When the (11$\bar{2}$0) facet of AlTi$_4$C$_2$S [P$\bar{6}$m2] (4.7 Å film) is calculated with PBEsol, the work function Φ is 3.87 eV.
We ran HSE06 on the (100) facet of InZn$_2$AgSr [Imm2] (4.3 Å film) and found that its work function Φ is 3.38 eV.
When the (0001) facet of CuAg$_8$ [R$\bar{3}$] (20.8 Å film) is calculated with LDA, the work function Φ is 4.85 eV.
When the (10$\bar{1}$1) facet of Ag$_2$Pt [P$\bar{3}$m1] (6.9 Å film) is calculated with r2SCAN, the work function Φ is 4.60 eV.